Relaxed structures from a DFT study of N on P's site next to Zn on Ga's site in GaP (F-43m)

They can include metastable forms, forms that only their symmetry keeps from distorting, and reference structures, such as a clean host or a free molecule. Many lattices were held, and may come from another functional. Learned potentials proposed many of the starting structures, and made any amorphous part.

A supercell with the defect (107 Ga, 1 N, 107 P and 1 Zn atoms, charge -1), relaxed in r2SCAN:
216
Lattice="0 0 16.3558 0 16.3559 0 -16.3559 0 0" pbc="T T T"
Ga -10.904 0 0.003
Ga -5.444 0.007 0.006
Ga -0.002 0.004 0.005
Ga -13.63 2.729 0
Ga -8.171 2.733 0.006
Ga -16.326 5.464 0.024
Ga -10.91 5.455 0.003
Ga -8.173 8.176 0.005
Ga -2.713 8.207 0.025
Ga -10.914 10.894 0.01
Ga -5.448 10.904 0
Ga -13.639 13.62 0.01
Ga -8.177 13.629 0.003
Ga -2.723 13.623 0.003
Ga -2.714 2.778 0.051
Ga -5.399 5.464 0.05
Ga -13.68 8.152 0.05
Ga -0.025 10.853 0.051
P -14.995 1.369 1.365
P -9.538 1.366 1.367
P -4.08 1.375 1.37
P -12.266 4.087 1.366
P -6.803 4.098 1.37
P -1.359 4.165 1.43
P -15.058 6.829 1.427
P -9.543 6.816 1.366
P -4.013 6.818 1.43
P -12.283 9.535 1.369
P -6.808 9.538 1.366
P -1.348 9.476 1.428
P -14.999 12.251 1.369
P -9.541 12.264 1.366
P -4.091 12.267 1.367
P -12.27 14.993 1.366
P -6.812 14.996 1.367
P -1.362 14.991 1.366
Ga -13.635 0.005 2.728
Ga -8.168 0.01 2.729
Ga -2.72 0.003 2.73
Ga -16.354 2.747 2.723
Ga -10.907 2.729 2.726
Ga -5.414 2.764 2.733
Ga -13.655 5.465 2.695
Ga -8.175 5.458 2.73
Ga -10.917 8.175 2.729
Ga -5.431 8.18 2.724
Ga -8.173 10.899 2.728
Ga -2.712 10.879 2.697
Ga -10.912 13.622 2.731
Ga -5.449 13.627 2.727
Ga -0.003 13.617 2.729
Ga -13.68 10.853 2.752
Ga -2.549 5.629 2.931
Zn -0.193 7.984 2.92
P -12.293 1.39 4.093
P -6.794 1.384 4.087
P -1.363 1.374 4.089
P -9.542 4.093 4.089
P -4.038 4.14 4.092
P -15.061 4.166 4.084
P -12.285 6.818 4.086
P -6.804 6.815 4.089
N -1.421 6.757 4.146
P -15.058 9.477 4.075
P -9.542 9.538 4.088
P -4.013 9.473 4.086
P -12.285 12.249 4.083
P -6.788 12.241 4.093
P -1.36 12.249 4.087
P -14.995 14.992 4.088
P -9.539 14.995 4.09
P -4.085 14.992 4.089
Ga -0.206 5.629 5.274
Ga -2.549 7.972 5.275
Ga -10.916 0.012 5.447
Ga -5.448 0.002 5.449
Ga -0.004 0.003 5.446
Ga -8.176 2.73 5.449
Ga -13.681 2.779 5.439
Ga -10.915 5.464 5.44
Ga -13.655 8.208 5.438
Ga -8.175 8.174 5.446
Ga -16.326 10.88 5.439
Ga -10.91 10.901 5.449
Ga -5.399 10.853 5.44
Ga -13.633 13.624 5.449
Ga -8.166 13.618 5.447
Ga -2.715 13.619 5.44
Ga -2.732 2.736 5.457
Ga -5.442 5.446 5.457
P -15.061 6.82 6.738
P -1.359 9.473 6.738
P -15.001 1.375 6.805
P -9.544 1.367 6.811
P -4.09 1.363 6.816
P -12.28 4.1 6.804
P -6.815 4.088 6.816
P -1.366 4.14 6.763
P -9.542 6.815 6.811
P -4.038 6.812 6.764
P -12.266 9.538 6.817
P -6.803 9.533 6.806
P -14.996 12.268 6.818
P -9.539 12.264 6.811
P -4.078 12.254 6.804
P -12.27 14.995 6.811
P -6.811 14.99 6.811
P -1.363 14.992 6.812
Ga -0.008 2.764 8.14
Ga -13.681 5.465 8.125
Ga -5.414 8.171 8.14
Ga -2.713 10.853 8.125
Ga -13.636 0.007 8.17
Ga -8.179 -0.001 8.174
Ga -2.723 0.002 8.174
Ga -10.914 2.735 8.169
Ga -5.452 2.726 8.178
Ga -2.732 5.446 8.167
Ga -8.176 5.455 8.174
Ga -16.354 8.181 8.157
Ga -10.907 8.178 8.175
Ga -13.63 10.904 8.174
Ga -8.171 10.898 8.17
Ga -10.904 13.63 8.174
Ga -5.444 13.621 8.17
Ga -0.001 13.627 8.175
P -12.27 1.367 9.537
P -6.816 1.362 9.542
P -1.361 1.384 9.52
P -15.001 4.098 9.528
P -9.544 4.093 9.537
P -4.09 4.088 9.541
P -12.293 6.811 9.514
P -6.794 6.817 9.52
P -1.363 6.815 9.53
P -14.995 9.539 9.534
P -9.538 9.537 9.538
P -4.08 9.533 9.529
P -1.367 12.24 9.514
P -12.266 12.268 9.541
P -6.811 12.264 9.538
P -14.996 14.996 9.538
P -9.541 14.993 9.539
P -4.085 14.99 9.537
Ga -10.906 0.002 10.902
Ga -5.448 -0.001 10.905
Ga -0.004 0.01 10.894
Ga -13.636 2.734 10.896
Ga -8.179 2.73 10.904
Ga -2.723 2.73 10.902
Ga -10.916 5.457 10.892
Ga -5.448 5.455 10.902
Ga -0.004 5.458 10.9
Ga -13.635 8.176 10.899
Ga -8.168 8.175 10.894
Ga -2.72 8.174 10.901
Ga -10.904 10.901 10.904
Ga -5.444 10.898 10.897
Ga -0.002 10.899 10.899
Ga -13.633 13.63 10.904
Ga -8.176 13.628 10.902
Ga -2.721 13.617 10.892
P -14.996 1.366 12.263
P -9.541 1.364 12.267
P -4.085 1.367 12.27
P -12.27 4.093 12.264
P -6.811 4.093 12.27
P -1.363 4.092 12.268
P -14.995 6.816 12.268
P -9.539 6.814 12.265
P -4.085 6.815 12.268
P -12.27 9.538 12.267
P -6.812 9.537 12.264
P -1.362 9.538 12.268
P -14.996 12.264 12.267
P -9.541 12.266 12.267
P -4.085 12.263 12.265
P -12.268 14.993 12.267
P -6.813 14.993 12.267
P -1.364 14.995 12.265
Ga -13.633 0 13.63
Ga -8.176 0.001 13.632
Ga -2.721 0.011 13.642
Ga -10.904 2.73 13.63
Ga -5.444 2.734 13.639
Ga -0.001 2.728 13.632
Ga -13.633 5.455 13.636
Ga -8.166 5.457 13.642
Ga -2.715 5.463 13.64
Ga -10.912 8.173 13.638
Ga -5.449 8.177 13.633
Ga -0.003 8.174 13.642
Ga -13.639 10.894 13.64
Ga -8.177 10.901 13.63
Ga -2.723 10.901 13.637
Ga -10.906 13.627 13.632
Ga -5.448 13.629 13.63
Ga -0.005 13.622 13.638
P -12.266 1.363 14.992
P -6.811 1.366 14.996
P -1.367 1.39 15.019
P -14.996 4.086 14.991
P -9.539 4.093 14.996
P -4.078 4.099 15.005
P -12.285 6.821 15.01
P -6.788 6.811 15.019
P -1.36 6.817 15.01
P -14.999 9.534 15.008
P -9.541 9.538 14.996
P -4.091 9.537 14.992
P -1.356 12.249 15.011
P -12.27 12.264 14.996
P -6.814 12.267 14.993
P -14.996 14.992 14.996
P -9.541 14.993 14.994
P -4.085 14.995 14.996

A supercell with the defect (107 Ga, 108 P and 1 Zn atoms, charge -1), relaxed in r2SCAN:
216
Lattice="0 0 16.3558 0 16.3559 0 -16.3559 0 0" pbc="T T T"
Ga -10.914 0.001 0
Ga -5.442 0 0
Ga -13.643 2.714 0.026
Ga -8.178 2.724 0
Ga -0.001 5.441 0.001
Ga -10.903 5.454 0.001
Ga -5.453 5.453 -0.002
Ga -13.632 8.178 0
Ga -8.178 8.178 0
Ga -2.724 8.178 0
Ga -5.453 10.903 0.001
Ga 0 10.914 0
Ga -8.178 13.632 0
Ga -2.715 13.641 0.025
Zn -0.001 16.353 0.002
P -15 1.356 1.356
P -9.543 1.363 1.362
P -4.079 1.362 1.361
P -12.261 4.095 1.362
P -6.814 4.088 1.363
P -1.362 4.078 1.362
P -14.994 6.813 1.362
P -9.539 6.817 1.363
P -4.088 6.814 1.363
P -12.268 9.542 1.363
P -6.817 9.539 1.363
P -1.363 9.543 1.362
P -14.995 12.277 1.361
P -9.542 12.268 1.363
P -4.096 12.261 1.362
P -12.277 14.995 1.361
P -6.813 14.994 1.362
P -1.359 14.998 1.357
Ga -13.641 0.027 2.714
Ga -8.178 0 2.724
Ga -16.329 2.714 2.714
Ga -10.906 2.727 2.727
Ga -5.444 2.72 2.719
Ga -13.629 5.45 2.726
Ga -2.719 5.444 2.719
Ga -8.177 5.451 2.725
Ga -10.905 8.179 2.725
Ga -5.451 8.177 2.725
Ga 0 8.178 2.724
Ga -13.637 10.912 2.719
Ga -8.179 10.905 2.725
Ga -2.727 10.906 2.727
Ga -10.912 13.637 2.719
Ga -5.45 13.629 2.727
Ga -0.026 13.641 2.715
Ga -2.715 16.33 2.714
P -12.26 1.363 4.095
P -6.814 1.364 4.088
P -1.362 1.362 4.078
P -14.994 4.095 4.095
P -9.54 4.09 4.09
P -4.087 4.087 4.087
P -12.266 6.816 4.089
P -6.814 6.815 4.089
P -1.363 6.814 4.088
P -14.992 9.542 4.088
P -9.542 9.542 4.089
P -4.09 9.54 4.09
P -12.269 12.269 4.087
P -6.816 12.266 4.089
P -1.363 12.26 4.096
P -14.994 14.995 4.078
P -9.542 14.993 4.088
P -4.096 14.994 4.095
Ga 0 0.001 5.441
Ga -13.629 2.727 5.45
Ga -2.719 2.72 5.444
Ga -5.449 5.45 5.449
Ga -10.907 10.907 5.449
Ga -13.637 13.638 5.444
Ga -2.727 13.629 5.45
Ga -10.902 0.002 5.453
Ga -5.453 -0.001 5.453
Ga -8.177 2.726 5.451
Ga -10.905 5.452 5.451
Ga 0.001 5.454 5.453
Ga -13.63 8.179 5.451
Ga -8.178 8.178 5.451
Ga -2.725 8.177 5.451
Ga -5.452 10.905 5.452
Ga -0.001 10.903 5.453
Ga -8.179 13.63 5.451
P -14.994 1.363 6.813
P -9.539 1.364 6.817
P -4.088 1.364 6.814
P -12.266 4.09 6.816
P -6.814 4.089 6.814
P -1.363 4.088 6.814
P -14.992 6.817 6.817
P -9.541 6.815 6.815
P -4.089 6.815 6.814
P -12.267 9.542 6.814
P -6.815 9.541 6.815
P -1.363 9.539 6.817
P -14.992 12.268 6.814
P -9.542 12.267 6.814
P -4.09 12.267 6.816
P -12.268 14.993 6.814
P -6.817 14.993 6.816
P -1.362 14.994 6.813
Ga -13.632 0 8.178
Ga -8.178 0.001 8.178
Ga -2.724 0 8.178
Ga -10.905 2.726 8.179
Ga -5.451 2.726 8.177
Ga 0 2.724 8.178
Ga -13.631 5.451 8.178
Ga -8.178 5.451 8.178
Ga -2.725 5.451 8.177
Ga -10.905 8.178 8.178
Ga -5.451 8.178 8.178
Ga 0 8.179 8.178
Ga -13.63 10.905 8.177
Ga -8.178 10.905 8.178
Ga -2.726 10.905 8.179
Ga -10.905 13.631 8.177
Ga -5.451 13.631 8.178
Ga 0 13.632 8.178
P -12.268 1.364 9.542
P -6.817 1.364 9.539
P -1.362 1.362 9.543
P -14.993 4.088 9.542
P -9.541 4.089 9.542
P -4.089 4.09 9.54
P -12.267 6.815 9.541
P -6.815 6.815 9.541
P -1.363 6.817 9.539
P -14.992 9.539 9.539
P -9.541 9.541 9.541
P -4.089 9.542 9.542
P -12.266 12.267 9.54
P -6.815 12.267 9.541
P -1.364 12.268 9.542
P -14.994 14.994 9.542
P -9.539 14.993 9.539
P -4.088 14.993 9.542
Ga -10.903 -0.001 10.903
Ga -5.453 0.002 10.903
Ga 0 0 10.914
Ga -13.637 2.72 10.911
Ga -8.179 2.726 10.905
Ga -2.726 2.726 10.906
Ga -10.906 5.45 10.906
Ga -5.451 5.452 10.904
Ga -0.001 5.453 10.903
Ga -13.631 8.177 10.905
Ga -8.178 8.178 10.905
Ga -2.725 8.179 10.905
Ga -10.904 10.905 10.904
Ga -5.45 10.906 10.906
Ga 0.001 10.903 10.903
Ga -13.629 13.629 10.906
Ga -8.178 13.631 10.905
Ga -2.719 13.637 10.911
P -14.994 1.361 12.276
P -9.542 1.364 12.268
P -4.095 1.362 12.261
P -12.269 4.088 12.269
P -6.816 4.09 12.266
P -1.362 4.095 12.261
P -14.992 6.814 12.268
P -9.541 6.814 12.267
P -4.089 6.816 12.266
P -12.266 9.54 12.266
P -6.814 9.542 12.267
P -1.363 9.542 12.268
P -14.994 12.261 12.261
P -9.54 12.267 12.266
P -4.087 12.269 12.268
P -12.261 14.994 12.26
P -6.814 14.993 12.267
P -1.362 14.994 12.277
Ga -8.178 0 13.631
Ga -2.714 0.025 13.642
Ga -10.912 2.72 13.637
Ga -5.45 2.727 13.629
Ga -0.025 2.713 13.641
Ga -13.637 5.444 13.637
Ga -2.726 5.449 13.629
Ga -8.179 5.451 13.63
Ga -10.905 8.177 13.63
Ga -5.451 8.179 13.63
Ga 0 8.178 13.632
Ga -13.629 10.906 13.629
Ga -8.177 10.905 13.63
Ga -2.719 10.912 13.636
Ga -16.33 13.642 13.642
Ga -10.906 13.629 13.629
Ga -5.445 13.636 13.636
Ga -13.642 16.33 13.642
P -12.277 1.362 14.994
P -6.813 1.362 14.993
P -1.355 1.354 14.999
P -14.995 4.079 14.995
P -9.542 4.088 14.992
P -4.094 4.094 14.994
P -12.268 6.814 14.992
P -6.817 6.817 14.992
P -1.362 6.813 14.994
P -14.993 9.543 14.993
P -9.539 9.539 14.992
P -4.088 9.542 14.992
P -12.26 12.261 14.994
P -6.814 12.268 14.992
P -1.362 12.277 14.994
P -14.999 15 14.999
P -9.543 14.994 14.993
P -4.08 14.994 14.993
Ga -2.713 2.712 16.329
Ga -13.642 13.642 16.33
Ga -10.903 10.903 16.354
